mono-H-terminated Si(100)-(2×1) (one H bonded to each dimer atom), etch step H2O2(g) → H2O (near the surface, with no covalent bond to it) + O (on its neighbour Si and a further Si), with the surface's Si-Si parted (the first reaction of H2O2 near the Ge-Si back bond of (*Si)2(*SiH)GeH; Ge in place of the reacting Si atom), lateral cell area of 1.18 nm²
functional: transition-state theory on HSE06-D3(BJ)//r2SCAN+rVV10
remark: r2SCAN+rVV10 missed its lab check on barriers; another bond may react more easily
log10(rate/s⁻¹) per free site, from the gas at 1 Torr and 25 °C: -13.5
log10(rate/s⁻¹) per free site, from the gas at 1 Torr and 250 °C: -6.8
log10(rate/s⁻¹) per free site, from the gas at 1 Torr and 600 °C: -2.9
log10 of the surface reaction rate constant in s⁻¹ at 25 °C, from the adsorbed state: -7.2
log10 of the surface reaction rate constant in s⁻¹ at 250 °C, from the adsorbed state: 1.0